## gas-phase reaction AlBr3 + H2O → AlBr2(OH) + HBr
PBE0-D3(BJ) results
modulus of the imaginary harmonic frequency of the transition structure: 109 cm⁻¹
O···H separation in the TS structure for the bond undergoing scission: 1.970 Å
Al···Br separation in the TS structure for the bond undergoing scission: 2.683 Å
interatomic distance between bromine and hydrogen in the transition state, for the bond that forms: 1.448 Å
interatomic distance between aluminum and oxygen in the transition state, for the bond that forms: 1.718 Å

## gas-phase reaction HfEt4 + NH3 → HfEt3(NH2) + C2H6
PBE0-D3(BJ) results
modulus of the imaginary harmonic frequency of the transition structure: 1318 cm⁻¹
N···H separation in the TS structure for the bond undergoing scission: 1.295 Å
Hf···C separation in the TS structure for the bond undergoing scission: 2.474 Å
interatomic distance between carbon and hydrogen in the transition state, for the bond that forms: 1.440 Å
interatomic distance between hafnium and nitrogen in the transition state, for the bond that forms: 2.218 Å

## gas-phase reaction SiEt4 + NH3 → SiEt3(NH2) + C2H6
PBE0-D3(BJ) results
modulus of the imaginary harmonic frequency of the transition structure: 757 cm⁻¹
N···H separation in the TS structure for the bond undergoing scission: 1.109 Å
Si···C separation in the TS structure for the bond undergoing scission: 2.441 Å
interatomic distance between carbon and hydrogen in the transition state, for the bond that forms: 1.659 Å
interatomic distance between silicon and nitrogen in the transition state, for the bond that forms: 1.911 Å

## gas-phase reaction Sc(Me-amd)3 → Sc(Me-amd)2(CH3) + CH3NCNCH3, Me-amd: N,N'-dimethylacetamidinate
PBE0-D3(BJ) results
remark: a bond opens before this saddle, over an unknown barrier
ν‡ (magnitude of the imaginary frequency): 294 cm⁻¹
C···C distance in the TS, breaking bond: 2.362 Å
TS Sc···N distance (bond cleavage): 2.188 Å
Sc-C separation at the saddle point for the nascent bond: 2.308 Å

## gas-phase reaction W(NMe2)5 → WH(NMe2)4 + MeN=CH2
PBE0-D3(BJ) results
modulus of the imaginary harmonic frequency of the transition structure: 142 cm⁻¹
C···H separation in the TS structure for the bond undergoing scission: 2.058 Å
W···N separation in the TS structure for the bond undergoing scission: 2.445 Å
interatomic distance between tungsten and hydrogen in the transition state, for the bond that forms: 1.806 Å

## gas-phase reaction SnH2 → Sn + H2
ωB97M-V results
remark: spin-contaminated
modulus of the imaginary harmonic frequency of the transition structure: 2090 cm⁻¹
Sn···H separation in the TS structure for the bond undergoing scission: 1.875 Å
internuclear distance of the partially formed H-H bond in the activated complex: 1.085 Å

## gas-phase reaction MoCl4 + SiH4 → MoHCl3 + SiH3Cl
PBE0-D3(BJ) results
modulus of the imaginary harmonic frequency of the transition structure: 198 cm⁻¹
Si···H separation in the TS structure for the bond undergoing scission: 1.700 Å
Mo···Cl separation in the TS structure for the bond undergoing scission: 2.471 Å
interatomic distance between molybdenum and hydrogen in the transition state, for the bond that forms: 1.745 Å
interatomic distance between chlorine and silicon in the transition state, for the bond that forms: 2.459 Å

## gas-phase reaction InCl3 + H2S → InCl2(SH) + HCl
PBE0-D3(BJ) results
modulus of the imaginary harmonic frequency of the transition structure: 328 cm⁻¹
S···H separation in the TS structure for the bond undergoing scission: 1.796 Å
In···Cl separation in the TS structure for the bond undergoing scission: 2.628 Å
interatomic distance between chlorine and hydrogen in the transition state, for the bond that forms: 1.471 Å
interatomic distance between indium and sulfur in the transition state, for the bond that forms: 2.483 Å